Simulation summary

layered hexagonal phase of AlN containing zinc at 12.5% and molybdenum at 4.17% of the cation sites, constrained to stay flat (zero pressure, one Al<sub>40</sub>Zn<sub>6</sub>Mo<sub>2</sub>N<sub>48</sub> SQS) was studied in HSE06 on r²SCAN+rVV10 geometries (remark: not checked against measurements), where its VBM position with the wurtzite VBM as zero, anion-aligned equals 0.70 eV and its ΔCBM vs. wurtzite, anion alignment equals 0.00 eV.
Within HISS, an N dangling bond (backed by three Ga) with added F near the interface of Al2O3 on GaN(0001) (1.3 Å deep in GaN, interface 2, N-face (000-1) GaN/Al<sub>2</sub>O<sub>3</sub>) (remark: one site in one model; the site was built around H, so may be tight; a lower structure may be missing; not checked against measurements) is found to have a binding energy of F relative to a free F atom (positive if bound), charge state 0 before and after binding of 2.36 eV and a binding energy of F in the p-type limit (E<sub>F</sub> at the GaN VBM, free-atom reference, positive if bound) of 2.36 eV.
Within rev-vdW-DF2, *BH<sub>3</sub> → *BH<sub>2</sub> + *H on Mo(110) predosed with oxygen to 8.0 atoms nm⁻² (supercell area of 1.12 nm²) (remark: this method missed its lab check on clean surfaces' barriers; the layer rearranges into a higher form than its reference, and a lower one may exist) is found to have a reaction barrier measured from the adsorbed reactant of 0.25 eV.
A freestanding 0.45-nm-diameter nanowire oriented along the [100] direction of titanium monoaluminide (No. 123) (indices of the four-atom cell, 4 atoms per repeat, as Al2Ti2) was studied in r²SCAN (remark: not checked against measurements; magnetic here, unlike the bulk, perhaps spuriously), where its formation energy per atom relative to the parent bulk crystal at 0 K equals 1.933 eV per atom and its effective surface energy γ<sub>eff</sub> at 0 K (excess energy per nominal area) equals 2.19 J m-2.
gaseous AlMe(Me-amd) (name: (N,N'-dimethylacetamidinato)(methyl)aluminium) was studied in ωB97X-D3(BJ), where its ZPVE equals 4.575 eV.
Within rev-vdW-DF2, the reaction MoO2Cl2* + Si* → MoO2Cl* + SiCl* on Mo/Si-terminated tetragonal MoSi2(110) is found to have a Mo-Cl bond length in the transition state (breaking bond) of 3.96 Å, a TS Cl···Si distance (bond formation) of 2.72 Å, an absolute value of the transition-state imaginary frequency, frozen slab of 52 cm^-1, a total net Bader charge of the adsorbed species in the TS geometry of -1.11 e and a ΔE<sub>ZPE</sub>‡ for the forward reaction of -0.03 eV.
Li2Ca (Fd-3m) (r2SCAN structure) was studied in r²SCAN + Boltzmann transport with a constant mean free path (remark: not checked against measurements), where its transverse orbital magnetoresistance ratio averaged over three axes for field times mean free path of 100 T nm equals 3.9 %, its transverse orbital magnetoresistance ratio averaged over three axes for field times mean free path of 1000 T nm equals 70 %, its longitudinal Lorentz-force magnetoresistance Δρ/ρ<sub>0</sub> (three-axis mean, B × mean free path = 100 T nm) equals 2.4 % and its longitudinal Lorentz-force magnetoresistance Δρ/ρ<sub>0</sub> (three-axis mean, B × mean free path = 1000 T nm) equals 35 %.
Within ωB97M-V//ωB97X-D3(BJ), gaseous W(OH)3⁻ (anion of: trihydroxotungsten) is found to have a 2S+1 (ground state) of 3.
Within DD-RSH-CAM, interstitial Cu in anatase TiO2 (I41/amd) (remark: a lower state may be missing; this method missed its lab check on levels) is found to have a zero-phonon line (ZPL) for electron capture at q = +3 of 3.73 eV, a relaxation energy E<sub>rel</sub> (electron capture, initial charge +3) of 1.37 eV, an average vibrational quantum for electron capture by a centre of charge +3 of 83 meV, a lower limit of the Huang-Rhys parameter for electron capture at q = +3 of 16.5, a classical nonradiative multiphonon (NMP) barrier for electron capture in charge state +3 of 1.02 eV and a free-to-bound emission peak (radiative electron capture, initial q = +3) of 2.36 eV.
Within HSE06, V<sub>Ge</sub> in diamond-cubic germanium (net magnetization 0 μB (q = 0), 1 μB (q = -1)) (remark: the spin is unsure) is found to have an E(0/−) - E<sub>VBM</sub> of 0.22 eV and an E<sub>CBM</sub> - E(0/−) of 0.57 eV.
Within transition-state theory on rev-vdW-DF2//r²SCAN+rVV10, tricarbonyl(trimethylenemethane)ruthenium adsorbed on a full inhibitor layer of butylphosphonic acid (bound by BuPO3H2 + OH* → PC4H10O3* + H2O; 5.4 per nm²) on amorphous Al<sub>2</sub>O<sub>3</sub> with 7.2 OH per 100 Å² of surface (lateral cell area 1.11 nm², under 10 Pa of gas) (remark: not checked against measurements; one patch of a glass that a learned potential made; the reference layer relaxed to a lower form; the slab has a lower form; with estimated vibrations) is found to have a log10(θ) at adsorption-desorption equilibrium for the intact molecule, 250 °C, reactions ignored of -9.7.
Within r²SCAN + Boltzmann transport with electron-phonon scattering, alpha-aluminium (remark: this method missed its lab check on Hall coefficients for a constant mean free path) is found to have a weak-field ordinary Hall coefficient at 295 K of -0.113 ×10⁻¹⁰ m³/C and a phonon-limited μ<sub>H</sub>(295 K) of 5.3 cm²/Vs.